First-principles data

Formula & Symmetry & Method & Result \\
\hline
HfPt$_{6}$Sb & No. 123 & r2SCAN & elastic stiffness C11 304 GPa; elastic stiffness C12 183 GPa; elastic stiffness C13 179 GPa; elastic stiffness C33 288 GPa; elastic stiffness C44 52.1 GPa; elastic stiffness C66 82.7 GPa \\
Sr$_{2}$NbO$_{3}$N & No. 63 & r2SCAN & elastic stiffness C44 92.7 GPa; elastic stiffness C55 63.9 GPa; elastic stiffness C66 64.4 GPa \\
C$_{10}$H$_{12}$O$_{4}$S & No. 4 & r2SCAN+rVV10 & elastic stiffness C11 25.4 GPa; elastic stiffness C12 7.0 GPa; elastic stiffness C13 7.3 GPa; elastic stiffness C22 16.3 GPa; elastic stiffness C23 9.8 GPa; elastic stiffness C33 17.9 GPa \\
PtSnO$_{4}$ & No. 65 & r2SCAN & elastic stiffness C44 118 GPa; elastic stiffness C55 81.9 GPa; elastic stiffness C66 8.8 GPa \\
CaNb$_{2}$Al$_{4}$ & No. 139 & r2SCAN & elastic stiffness C11 179 GPa; elastic stiffness C12 74.5 GPa; elastic stiffness C13 68.3 GPa; elastic stiffness C33 138 GPa; elastic stiffness C44 70.5 GPa; elastic stiffness C66 101 GPa \\
YCrO3 & Pnma & r2SCAN+U & elastic stiffness C11 343 GPa; elastic stiffness C12 132 GPa; elastic stiffness C13 167 GPa; elastic stiffness C22 352 GPa; elastic stiffness C23 123 GPa; elastic stiffness C33 322 GPa \\
TbPtSn & No. 189 & r2SCAN & elastic stiffness C11 201 GPa; elastic stiffness C12 75.7 GPa; elastic stiffness C13 89.4 GPa; elastic stiffness C33 169 GPa; elastic stiffness C44 66.3 GPa \\
Fe$_{4}$P$_{3}$ & No. 12 & r2SCAN & elastic stiffness C46 18.3 GPa \\
CuAg2ZnGa & Imm2 & r2SCAN & elastic stiffness C44 50.1 GPa; elastic stiffness C55 8.0 GPa; elastic stiffness C66 30.6 GPa \\
MoNCl$_{3}$ (molybdenum nitride trichloride) & No. 2 & r2SCAN+rVV10 & elastic stiffness C11 17.5 GPa; elastic stiffness C12 8.4 GPa; elastic stiffness C13 8.9 GPa; elastic stiffness C22 30.8 GPa; elastic stiffness C23 12.2 GPa; elastic stiffness C33 29.6 GPa \\
Ba(SCN)Cl·H2O & Pnma & r2SCAN+rVV10 & elastic stiffness C44 18.8 GPa; elastic stiffness C55 11.6 GPa; elastic stiffness C66 12.8 GPa \\
C$_{18}$H$_{20}$N$_{4}$ & No. 2 & r2SCAN+rVV10 & elastic stiffness C44 6.2 GPa; elastic stiffness C55 10.9 GPa; elastic stiffness C66 6.7 GPa; elastic stiffness C14 0.4 GPa; elastic stiffness C15 4.1 GPa; elastic stiffness C16 0.5 GPa \\
Ca2Ga2O5 & Ima2 & r2SCAN & elastic stiffness C11 214 GPa; elastic stiffness C12 125 GPa; elastic stiffness C13 97.2 GPa; elastic stiffness C22 252 GPa; elastic stiffness C23 75.2 GPa; elastic stiffness C33 246 GPa \\
MoFeAs & No. 62 & r2SCAN & elastic stiffness C44 90.6 GPa; elastic stiffness C55 97.9 GPa; elastic stiffness C66 97.4 GPa \\
GdRu2Ge2 & I4/mmm & r2SCAN & elastic stiffness C11 233 GPa; elastic stiffness C12 112 GPa; elastic stiffness C13 96.9 GPa; elastic stiffness C33 213 GPa; elastic stiffness C44 61.2 GPa; elastic stiffness C66 93.6 GPa \\
CaSi(PO$_{4}$)$_{2}$ & No. 12 & r2SCAN & elastic stiffness C44 79.3 GPa; elastic stiffness C55 61.6 GPa; elastic stiffness C66 90.3 GPa; elastic stiffness C15 -26.0 GPa; elastic stiffness C25 -25.4 GPa; elastic stiffness C35 -13.9 GPa \\
Ba$_{2}$Mg$_{2}$As$_{2}$O & No. 12 & r2SCAN & elastic stiffness C44 31.2 GPa; elastic stiffness C55 37.9 GPa; elastic stiffness C66 33.8 GPa; elastic stiffness C15 -0.5 GPa; elastic stiffness C25 10.7 GPa; elastic stiffness C35 0.4 GPa \\
Ca$_{3}$Au$_{2}$Sb$_{2}$ & No. 12 & r2SCAN+rVV10 & elastic stiffness C11 94.5 GPa; elastic stiffness C12 40.6 GPa; elastic stiffness C13 39.8 GPa; elastic stiffness C22 96.8 GPa; elastic stiffness C23 33.1 GPa; elastic stiffness C33 86.7 GPa \\
Na$_{3}$WN$_{3}$ & No. 9 & r2SCAN & elastic stiffness C46 5.1 GPa \\
BiMnIn$_{2}$S$_{6}$ & No. 11 & r2SCAN+rVV10 & elastic stiffness C44 24.7 GPa; elastic stiffness C55 13.3 GPa; elastic stiffness C66 12.4 GPa; elastic stiffness C15 6.0 GPa; elastic stiffness C25 -2.4 GPa; elastic stiffness C35 -5.2 GPa \\
C$_{5}$H$_{12}$CdCl$_{3}$N & No. 9 & r2SCAN+rVV10 & elastic stiffness C11 32.9 GPa; elastic stiffness C12 13.4 GPa; elastic stiffness C13 10.5 GPa; elastic stiffness C22 25.9 GPa; elastic stiffness C23 10.3 GPa; elastic stiffness C33 33.6 GPa \\
weissbergite (TlSbS2) & P-1 & r2SCAN+rVV10 & elastic stiffness C44 12.1 GPa; elastic stiffness C55 6.4 GPa; elastic stiffness C66 8.3 GPa; elastic stiffness C14 0.3 GPa; elastic stiffness C15 0.4 GPa; elastic stiffness C16 -0.7 GPa \\
LaCuMnSe$_{3}$ & No. 11 & r2SCAN & elastic stiffness C11 74.7 GPa; elastic stiffness C12 37.3 GPa; elastic stiffness C13 45.4 GPa; elastic stiffness C22 129 GPa; elastic stiffness C23 41.4 GPa; elastic stiffness C33 102 GPa \\
AuV$_{2}$Te$_{6}$ & No. 12 & r2SCAN+rVV10 & elastic stiffness C44 21.1 GPa; elastic stiffness C55 24.0 GPa; elastic stiffness C66 18.6 GPa; elastic stiffness C15 -2.4 GPa; elastic stiffness C25 0.2 GPa; elastic stiffness C35 8.8 GPa \\
ScNiCuGa & F-43m & r2SCAN & elastic stiffness C11 171 GPa; elastic stiffness C12 111 GPa; elastic stiffness C44 49.6 GPa \\
Sc$_{3}$Pt$_{4}$In & No. 166 & r2SCAN & elastic stiffness C11 214 GPa; elastic stiffness C12 133 GPa; elastic stiffness C13 105 GPa; elastic stiffness C33 206 GPa; elastic stiffness C44 27.4 GPa; elastic stiffness C14 -14.5 GPa \\
Ag$_{2}$Au$_{8}$Sn & No. 12 & r2SCAN & elastic stiffness C44 25.8 GPa; elastic stiffness C55 14.3 GPa; elastic stiffness C66 30.1 GPa; elastic stiffness C15 -3.7 GPa; elastic stiffness C25 0.9 GPa; elastic stiffness C35 7.1 GPa \\
Sr$_{7}$Ca$_{3}$ & No. 12 & r2SCAN & elastic stiffness C46 0.0 GPa \\
Hf$_{2}$Au & No. 139 & r2SCAN & elastic stiffness C11 233 GPa; elastic stiffness C12 79.9 GPa; elastic stiffness C13 120 GPa; elastic stiffness C33 191 GPa; elastic stiffness C44 90.1 GPa; elastic stiffness C66 54.2 GPa \\
Lu$_{2}$WO$_{6}$ & No. 13 & r2SCAN & elastic stiffness C46 -6.1 GPa \\
C$_{6}$H$_{16}$Cl$_{2}$GeP$_{2}$ & No. 15 & r2SCAN+rVV10 & elastic stiffness C11 22.1 GPa; elastic stiffness C12 9.6 GPa; elastic stiffness C13 8.2 GPa; elastic stiffness C22 23.1 GPa; elastic stiffness C23 8.7 GPa; elastic stiffness C33 27.3 GPa \\
BiSc6Se5 & C2/m & r2SCAN & elastic stiffness C44 62.7 GPa; elastic stiffness C55 64.0 GPa; elastic stiffness C66 44.7 GPa; elastic stiffness C15 -25.4 GPa; elastic stiffness C25 25.4 GPa; elastic stiffness C35 0.1 GPa \\